Q: What does PET-OMat-S (machine-learned potential) give for In2AlGaP2As2 (space group C2, no. 5)?
A: The enthalpy of mixing ΔH_mix from the I212121 end members InGaPAs and InAlPAs is 0.756 meV per atom.

Task: estimate the r²SCAN+D3(BJ) result for In4Al3GaP4As4 (space group P1, no. 1) (remark: doubtful: it includes the strain energy of another functional's geometry).
Answer: enthalpy of mixing ΔH_mix from the I212121 end members InGaPAs and InAlPAs 0.569 meV per atom